Simulation summary

[r²SCAN] cubic Sc2O3 [Ia-3], Fe on Sc's site, on the 8a site with 6 O neighbours at a mean 2.12 Å: d_min(Fe–O), q = +1 = 1.88 angstrom, off-center distance of the Fe dopant, charge state +1 = 0.00 angstrom, d_min(Fe–O), q = 0 = 2.06 angstrom, off-center distance of the Fe dopant, charge state 0 = 0.00 angstrom, d_min(Fe–O), q = -2 = 2.18 angstrom, off-center distance of the Fe dopant, charge state -2 = 0.00 angstrom
[HSE] trigonal lithium metaniobate, Fe interstitial (Fe_i) (remark: the guest may have taken a host atom's site; this charge state isn't settled): d_min(Fe–O), q = +4 = 1.81 angstrom, d_min(Fe–O), q = +3 = 1.96 angstrom, d_min(Fe–O), q = +2 = 2.06 angstrom, d_min(Fe–O), q = +1 = 2.03 angstrom, d_min(Fe–O), q = 0 = 2.02 angstrom